DFT results

Task: estimate the DFT-LDA result for a (100) surface slab of Ag4Al3 (about 11 Å thick ({211} on the underlying cubic axes)) (remark: doubtful).
Answer: density of states N(E) averaged over approximately EF ± 0.2 eV 0.368 states/eV per atom

Q: What does MS0 give for Ti15WSn4C8P4 (P3m1)?
A: The density of states N(E) averaged over approximately EF ± 0.4 eV is 0.357 states/eV per atom.